Simulation summary

crystal	case	theory	remark	result
Na atom dissolved interstitially in amorphous ZnSnO3	charge q = +1, average of all cells	r2SCAN	a learned potential made the glass	atoms-in-molecules charge of Na at the migration TS 0.85 e; transition-state total magnetic moment for migration 0 μ_B; NN distance of Na (migration transition state, TS) 2.09 angstrom; strain energy of the amorphous host at the migration saddle point 1.81 eV
excess Na atom dissolved in OSG (SiCOH) with 1 methyl : 3 Si	for q = +1, averaged over cells with only the lowest-energy site of each counted	r2SCAN	the glass is a bond-switching model	net Bader charge of Na 0.92 e; M_tot 0 μ_B
Na atom dissolved interstitially in amorphous SiO2	charge q = +1, average of all cells	r2SCAN	a learned potential made the glass	atoms-in-molecules charge of Na at the migration TS 0.94 e; transition-state total magnetic moment for migration 0 μ_B; NN distance of Na (migration transition state, TS) 2.39 angstrom; strain energy of the amorphous host at the migration saddle point 0.39 eV
one Na atom on free-standing monolayer 1T-ZrS2 with one S vacancy in the upper face	where it lands from above	r2SCAN+rVV10	-	net Bader charge of Na 0.90 e; atomic moment of sodium by Hirshfeld analysis 0.03 μ_B; M_tot 1 μ_B; shortest Na-S distance 2.73 angstrom